Simulation summary

CrV₃P₄ [Pm, No. 6] | DFT-r2SCAN | lattice parameter a 5.436 Å | cell length b 3.154 Å | lattice parameter c 6.061 Å | volumetric mass density 5.253 g/cc | mean NN distance 2.320 Å | conventional unit cell angle β 90.27 °